When germanium substituted for one ruthenium atom 4.2 Å beneath the CsCl-type RuSi(110) surface terminated by both ruthenium and silicon is calculated with BEEF-vdW on rescaled rev-vdW-DF2 geometries (remark: the same calculation in rev-vdW-DF2 missed its lab check on pure metals), the substitution energy of Ge for Ru relative to bulk Ge and bulk Ru is 4.16 eV.